DFT results

We ran B3LYP-D4/C-PCM with no outer waters on the aqueous species Mn(C₃H₄N₂)(OH)(H₂O)₄⁺ (distorted octahedral, sextet, ligand bound by 1 ring N, protonated at ring N; ligand, in any protonation state: imidazole) and found that its bond length from Mn to the ligand's ring N is 2.171 Å, its bond length from Mn to hydroxide is 2.046 Å, its shortest bond length from Mn to water is 2.237 Å and its longest bond length from Mn to water is 2.561 Å.